Simulation summary

crystal  space group  system  functional  remark  V/N [Å³ per atom]
YNiMn  Pmma  -  MACE-MPA-0 (machine-learned potential)  doubtful: it relaxed to a cell whose proportions differ from the given one's by over 8%  17.8
AgCa₂Cl₆Li  R3  under an applied pressure of 1.5 GPa  PBEsol  -  22.8
Ca₂HfO₆Ti  I4/m  under uniaxial strain of +2.4% in the [100] direction  r²SCAN  -  12.2
O₆Sr₂TaZr  Fm3̄m  -  vdW-DF3-opt2  -  13.7